Simulation summary

compound  space group  method  remark  result
PbSnSSe  R3m  WC  -  minimum optical phonon frequency ω_min at the Γ point (imaginary modes negative) 61.88 cm⁻¹
FePt2Ni4  R-3m  SevenNet-l3i5 (machine-learned potential)  -  minimum optical phonon frequency ω_min at the Γ point (imaginary modes negative) 41.38 cm⁻¹
Hf2N2S  P63/mmc  SevenNet-l3i5 (machine-learned potential)  -  minimum optical phonon frequency ω_min at the Γ point (imaginary modes negative) 45.59 cm⁻¹
Bi3Sb  Cm  PET-OMAD-S (machine-learned potential)  -  minimum optical phonon frequency ω_min at the Γ point (imaginary modes negative) 53.33 cm⁻¹
Tl2PbSnTe4  C2/m  PET-OMAD-S (machine-learned potential)  -  minimum optical phonon frequency ω_min at the Γ point (imaginary modes negative) 36.23 cm⁻¹
TiTaGe2Si2  F222  DFT-PBEsol  -  minimum optical phonon frequency ω_min at the Γ point (imaginary modes negative) 110.7 cm⁻¹
ordered MgSn0.5Si0.5N2  I-4  PET-MAD-S 1.6+D3(BJ) (machine-learned potential)  -  minimum optical phonon frequency ω_min at the Γ point (imaginary modes negative) 237.2 cm⁻¹
Ru2CoPtAl4  P4/mmm  PET-OMat-S (machine-learned potential)  -  minimum optical phonon frequency ω_min at the Γ point (imaginary modes negative) 80.29 cm⁻¹
ordered FeS0.5Se0.5  P4mm  PBE+D3(BJ)  doubtful  minimum optical phonon frequency ω_min at the Γ point (imaginary modes negative) 189.7 cm⁻¹
AgCuAl2  P-6m2  SevenNet-0 (machine-learned potential)  -  minimum optical phonon frequency ω_min at the Γ point (imaginary modes negative) 56.95 cm⁻¹
Fe3NiP2  Pmn21  PET-OMat-S (machine-learned potential)  -  minimum optical phonon frequency ω_min at the Γ point (imaginary modes negative) 125.1 cm⁻¹
Pt2NiCuAl5  P3m1  MACE-MPA-0 (machine-learned potential)  -  minimum optical phonon frequency ω_min at the Γ point (imaginary modes negative) 35.70 cm⁻¹
Ta2S5  Pmmn  DFT-PBEsol  -  minimum optical phonon frequency ω_min at the Γ point (imaginary modes negative) 21.47 cm⁻¹
BeFeNiSi  F-43m  PET-OMat-S (machine-learned potential)  -  minimum optical phonon frequency ω_min at the Γ point (imaginary modes negative) 274.7 cm⁻¹
RhPtO4  Cmmm  MACE-MPA-0 (machine-learned potential)  -  minimum optical phonon frequency ω_min at the Γ point (imaginary modes negative) 39.25 cm⁻¹
Na2Ag3Cl5  C2/m  PET-OMAD-S (machine-learned potential)  -  minimum optical phonon frequency ω_min at the Γ point (imaginary modes negative) 42.59 cm⁻¹
Ta2MoSi6  C222  DFT-PBEsol  -  minimum optical phonon frequency ω_min at the Γ point (imaginary modes negative) 127.8 cm⁻¹
ordered Ta0.5Nb0.5Te4  P422  PET-MAD-S 1.6 (machine-learned potential)  -  minimum optical phonon frequency ω_min at the Γ point (imaginary modes negative) 61.90 cm⁻¹
ordered Na0.5Li0.5AlO2  C2/m  DFT-PBEsol  -  minimum optical phonon frequency ω_min at the Γ point (imaginary modes negative) 180.6 cm⁻¹; average high-frequency dielectric constant 3.039; direction-averaged n(0) 1.743
Au3CuIn2  P4mm  SevenNet-0 (machine-learned potential)  -  minimum optical phonon frequency ω_min at the Γ point (imaginary modes negative) 33.67 cm⁻¹
In2AlPSb2  Cm  DFT-PBEsol  -  minimum optical phonon frequency ω_min at the Γ point (imaginary modes negative) 46.36 cm⁻¹
TiPtSi2  Pmn21  PET-MAD-S 1.6 (machine-learned potential)  -  minimum optical phonon frequency ω_min at the Γ point (imaginary modes negative) 96.05 cm⁻¹
VWN2  Imm2  MACE-MPA-0 (machine-learned potential)  -  minimum optical phonon frequency ω_min at the Γ point (imaginary modes negative) 161.5 cm⁻¹
MnNiAs  F-43m  SevenNet-0 (machine-learned potential)  -  minimum optical phonon frequency ω_min at the Γ point (imaginary modes negative) 156.7 cm⁻¹